According to r2SCAN+U+rVV10, CuMgTeSe3O10 [P1] has a largest atomic moment of 0.68 μB, a magnetisation of 0.00 T and a lead of parallel spins over the best other order of -2 meV per magnetic atom.

At the r²SCAN level, Ba3Al12S20(010) surface [Pmn21] shows an adsorption energy of N by r2SCAN of -0.43 eV.

According to r²SCAN, Tl3YO6 [Ia-3] has a theoretical least direct gap of 0.81 eV.

According to HSE06, H-type La2Si2O7 has a theoretical band gap of 6.84 eV.

At the r²SCAN level, Na7Mg8CdOF23(101) surface [Pm] shows a surface energy of 0.69 J/m².

At the HSE06 level, Cs2Ge2SiO7 [P-1] shows a theoretical least direct gap of 4.91 eV.

At the r²SCAN level, LiZn4P11 [F-43m] shows a theoretical band gap of 0.00 eV.

At the r²SCAN level, Ti5Ru2O2 [I4/mmm] shows a magnetic moment of 0.00 μB per atom.

At the r²SCAN level, HfTa2AlB4 [P63/mmc] shows a formation energy of -0.79 eV per atom.

According to r²SCAN, Rb3Ba70(BO3)24P23 [P-3m1] has a formation energy of -2.46 eV per atom.

According to r2SCAN, against HSE06's band edges, C on the N site in Zn3Ga6AlGe3N13 [P63] has a defect's donor level, below the conduction-band bottom of 2.81 eV, a dopant acceptor level above the valence-band top of 1.01 eV and a defect's deepest level, from the nearer band edge of 1.01 eV.

According to r²SCAN, CuMg4Zn4Be6AlTe16 [I-4] has a formation energy of -0.59 eV per atom.

According to r2SCAN+rVV10, Cs3SnPo3 [C2/m] has a bulk modulus of 12 GPa.

According to the study of a defect in HSE06 (with r2SCAN+rVV10's lattice and size correction), Br on Te's site in BiMg3Al5Te9 [P1] has a defect's acceptor level by HSE06, above the valence-band top of 1.86 eV, a defect's deepest level by HSE06, from the nearer band edge of 0.77 eV and a Br's donor level below the conduction-band bottom, by HSE06 of 0.77 eV.

At the HSE06 with spin-orbit coupling level, Ga2O3 [Pnma] shows an excess of the least direct gap over the band gap by HSE06 with spin-orbit coupling of 0.00 eV and a narrowing of HSE06's band gap by spin-orbit coupling of 0.00 eV.

According to r²SCAN, NaAl3 [P63/mmc] has a bulk modulus of 51 GPa.

According to r²SCAN, TbNiSn [Pnma] has a density of 9.18 g/cm³, an energy above competing phases of -40 meV/atom and a states at Fermi level of 0.56 per eV per atom.

According to r²SCAN, ZrTaN3 [P63cm] has a volume of 12.4 Å³ per atom.

At the r²SCAN level, PdPt2Ag12Au21 [P-1] shows a magnetic moment of 0.00 μB per atom.

According to r²SCAN, the (010) surface of GeSi2C3 [Cmc21] has a surface energy of 2.43 J/m².

According to r²SCAN, Hf2TiNb4C5 [P3m1] has a bulk modulus of 239 GPa.

According to r²SCAN, a (101)-oriented surface of löllingite (FeAs2) (non-spin-polarized) has a surface energy of 1.39 J/m².

At the r²SCAN level, SrZnGe [P63/mmc] shows a shear modulus of 39 GPa and a Young's modulus of 93 GPa.

According to r²SCAN, Ni4B3(013) surface [Pnma] (non-spin-polarized) has a surface energy of 2.22 J/m².